DFT results

Formula; Space group; System; Theory; Result; experiment
NaAg4Sb2; R-3m; -; r²SCAN; "density 7.238 g/cm³; mean distance to the nearest neighbour 2.886 Å; lattice constant a 4.675 Å; lattice constant c 25.38 Å; mean distance from the Ag site to its first shell of neighbours 2.923 Å"; -
InBNSb; P3m1; -; GGA-PBEsol; "density 6.352 g/cm³; mean distance to the nearest neighbour 1.891 Å; lattice constant a 3.593 Å; lattice constant c 6.110 Å; mean distance from the B site to its first shell of neighbours 1.526 Å"; -
CdSO4; Cmcm; -; r²SCAN; "density 4.729 g/cm³; mean distance to the nearest neighbour 1.607 Å; lattice constant a 6.788 Å; lattice constant b 6.315 Å; lattice constant c 6.831 Å; mean distance from the Cd site to its 8 nearest neighbours 2.436 Å"; CdSO4 (Pmn21): density 4.691 g/cm³ (293 K)
Sr2SnTiO6; Pmm2; -; GGA-PBE; "density 5.516 g/cm³; mean distance to the nearest neighbour 2.109 Å; lattice constant a 4.032 Å; lattice constant b 8.014 Å; lattice constant c 4.079 Å; mean distance from the Sr site to its 8 nearest neighbours 2.806 Å"; -
Ni3Sn; R-3m; -; GGA-PBE; "density 8.558 g/cm³; mean distance to the nearest neighbour 2.515 Å; lattice constant a 2.931 Å; lattice constant c 23.06 Å; mean distance from the Sn site to its 12 nearest neighbours 2.794 Å"; -
Fe7Ru; Im-3m; -; GGA-PBEsol; "density 8.976 g/cm³; mean distance to the nearest neighbour 2.454 Å; lattice constant a 5.667 Å; mean distance from the Ru site to its 8 nearest neighbours 2.454 Å"; -
Ta2Be; I4/mcm; -; GGA-PBEsol; "density 14.19 g/cm³; mean distance to the nearest neighbour 2.509 Å; lattice constant a 5.989 Å; lattice constant c 4.841 Å; mean distance from the Be site to its 10 nearest neighbours 2.527 Å"; a = 5.997, c = 4.892 Å (CuAl2 type)
Sn3SSe2; Cmcm; -; GGA-PBEsol; "density 5.916 g/cm³; mean distance to the nearest neighbour 2.901 Å; lattice constant a 5.889 Å; lattice constant b 17.67 Å; lattice constant c 5.892 Å"; -
TaWSi2; P4/mmm; -; GGA-PBE; "density 10.62 g/cm³; mean distance to the nearest neighbour 2.539 Å; lattice constant a 3.600 Å; lattice constant c 5.077 Å; mean distance from the Si site to its 6 nearest neighbours 2.543 Å"; -
RbO4Cl; F-43m; ε_biax = -1.2% in the (001) plane; GGA-PBE; "density 2.594 g/cm³; mean distance to the nearest neighbour 1.767 Å; shortest distance from Cl to its first shell of neighbours 1.471 Å; longest distance from Cl to its first shell of neighbours 1.471 Å; strain normal to the (001) plane 1.049 %"; unstrained RbO4Cl (Pnma): density 3.01 g/cm³
LaScAl2O6; I-42m; -; GGA-PBEsol; "density 5.485 g/cm³; mean distance to the nearest neighbour 1.971 Å; lattice constant a 5.211 Å; lattice constant c 7.444 Å; mean distance from the Sc site to its 12 nearest neighbours 2.620 Å"; -
BaHfO2F2; R3m; -; GGA-PBE; "density 7.167 g/cm³; lattice constant a 3.881 Å"; -
SiWO5; Amm2; -; GGA-PBEsol; "density 6.036 g/cm³; mean distance to the nearest neighbour 1.815 Å; lattice constant a 3.652 Å; lattice constant b 3.670 Å; lattice constant c 11.98 Å; mean distance from the Si site to its 5 nearest neighbours 1.826 Å"; -
TiC; P63mc; -; GGA-PBE; "density 4.173 g/cm³; mean distance to the nearest neighbour 2.045 Å; lattice constant a 3.562 Å; lattice constant c 8.673 Å; mean distance from the Ti site to its 4 nearest neighbours 2.080 Å"; TiC (cubic fcc, Fm-3m): density 4.91 g/cm³
Cs2CdPbBr6; Fm-3m; ε_biax = +1% in the (001) plane; GGA-PBEsol; "density 4.783 g/cm³; mean distance to the nearest neighbour 3.017 Å; shortest distance from Br to its first shell of neighbours 2.713 Å; longest distance from Br to its first shell of neighbours 2.958 Å; strain normal to the (001) plane -0.522 %"; -
MgSnAs2; Ima2; -; GGA-PBE; "density 3.508 g/cm³; mean distance to the nearest neighbour 2.596 Å; lattice constant a 7.526 Å; lattice constant b 10.34 Å; lattice constant c 7.129 Å; mean distance from the As site to its first shell of neighbours 2.625 Å"; -
Al2CoNi; P4/mmm; -; GGA-PBEsol; "density 6.191 g/cm³; mean distance to the nearest neighbour 2.457 Å; lattice constant a 2.827 Å; lattice constant c 5.757 Å; mean distance from the Al site to its 14 nearest neighbours 2.627 Å"; -
NiCuAl; F-43m; -; GGA-PBEsol; "density 5.977 g/cm³; mean distance to the nearest neighbour 2.379 Å; lattice constant a 5.494 Å; mean distance from the Ni site to its 4 nearest neighbours 2.379 Å"; -
HgCd2S2Se; P3m1; -; GGA-PBE; "density 5.698 g/cm³; mean distance to the nearest neighbour 2.600 Å; lattice constant a 4.272 Å; lattice constant c 10.48 Å; mean distance from the Hg site to its 4 nearest neighbours 2.652 Å"; -
MgHfS3; P4mm; -; GGA-PBEsol; "density 4.016 g/cm³; mean distance to the nearest neighbour 2.424 Å; lattice constant a 4.890 Å; lattice constant c 5.170 Å; mean distance from the Mg site to its 4 nearest neighbours 2.536 Å"; -
ordered SnSe0.5Te0.5; C2/m; -; rev-vdW-DF2; "density 6.283 g/cm³; mean distance to the nearest neighbour 2.847 Å; lattice constant a 12.12 Å; lattice constant b 4.380 Å; lattice constant c 8.839 Å; β of the conventional cell 90.88 °"; -
ZnTlScO4; R3m; -; GGA-PBE; "density 6.597 g/cm³; mean distance to the nearest neighbour 2.071 Å; lattice constant a 3.488 Å; lattice constant c 27.14 Å; mean distance from the Sc site to its 5 nearest neighbours 2.058 Å"; -
Pb2SnTiO6; P4/mmm; -; GGA-PBEsol; "density 8.787 g/cm³; mean distance to the nearest neighbour 2.130 Å; lattice constant a 4.009 Å; lattice constant c 7.961 Å; mean distance from the Sn site to its 6 nearest neighbours 2.025 Å"; -
YMnGa; P4/nmm; -; GGA-PBEsol; "density 6.247 g/cm³; mean distance to the nearest neighbour 2.663 Å; lattice constant a 4.078 Å; lattice constant c 6.828 Å; mean distance from the Ga site to its 4 nearest neighbours 2.504 Å"; -